Calculated properties

## CdZn2Te3 (space group I-4m2), +4.5% shear strain between [001] and [110]
DFT (LDA) results
lowest q = 0 optical phonon frequency ν_opt (minus sign if imaginary): 33.71 cm⁻¹

## Sb2SSeTe (space group #160), -0.75% biaxial strain in the (0001) plane
MACE-MPA-0+D3(BJ) (machine-learned potential) results
lowest q = 0 optical phonon frequency ν_opt (minus sign if imaginary): 58.59 cm⁻¹

## Al2GaAsSb2 (space group #156), -2.25% biaxial strain in the (0001) plane, other dimensions held
DFT (PBE) results
lowest q = 0 optical phonon frequency ν_opt (minus sign if imaginary): 41.19 cm⁻¹

## SnSi4C5 (space group #119), at 10 GPa
DFT (PBEsol) results
lowest q = 0 optical phonon frequency ν_opt (minus sign if imaginary): 138.1 cm⁻¹

## Ga2MgP2 (space group #194)
DFT (PBE) results
lowest q = 0 optical phonon frequency ν_opt (minus sign if imaginary): 53.34 cm⁻¹

## HgCdSe2 (space group P3m1), at 2 GPa
DFT (PBE) results
lowest q = 0 optical phonon frequency ν_opt (minus sign if imaginary): 23.10 cm⁻¹

## ReO3-type WO3, -3% uniaxial strain along [110], other dimensions held
DFT (PBE) results
lowest q = 0 optical phonon frequency ν_opt (minus sign if imaginary): -328.3 cm⁻¹

## GaBAsSb (space group #156)
DFT (PBE) results
lowest q = 0 optical phonon frequency ν_opt (minus sign if imaginary): 34.00 cm⁻¹

## wurtzite CdS (space group P63mc)
MACE-MPA-0 (machine-learned potential) results
lowest q = 0 optical phonon frequency ν_opt (minus sign if imaginary): 40.04 cm⁻¹

## NaH (space group #225), +1.2% uniaxial strain along [001]
DFT (PBEsol) results
lowest q = 0 optical phonon frequency ν_opt (minus sign if imaginary): 486.9 cm⁻¹
ε∞ (isotropic average): 3.244
zero-frequency electronic refractive index (directional average): 1.801
optical anisotropy Δn (ne − no): 0.008
measured: unstrained NaH (Fm-3m): refractive index = 1.47 (at 589 nm, 298 K)

## Hf2WMoN4 (space group P4mm)
PET-OMat-S (machine-learned potential) results
lowest q = 0 optical phonon frequency ν_opt (minus sign if imaginary): 71.07 cm⁻¹

## Ag3Pd (space group #139)
DFT (PBE) results
lowest q = 0 optical phonon frequency ν_opt (minus sign if imaginary): 113.5 cm⁻¹

## Ge4SSe3 (space group Pm), +3.6% uniaxial strain along [100], other dimensions held
rVV10 results
lowest q = 0 optical phonon frequency ν_opt (minus sign if imaginary): 28.16 cm⁻¹

## RbBrF6 (space group #148)
DFT (PBEsol) results
lowest q = 0 optical phonon frequency ν_opt (minus sign if imaginary): 45.92 cm⁻¹

## Li3Pt (space group Fm-3m)
DFT (LDA) results
lowest q = 0 optical phonon frequency ν_opt (minus sign if imaginary): 223.7 cm⁻¹

## Nb2C (space group P-3m1), +0.5% biaxial strain in the (0001) plane
DFT (PBE) results
lowest q = 0 optical phonon frequency ν_opt (minus sign if imaginary): 145.3 cm⁻¹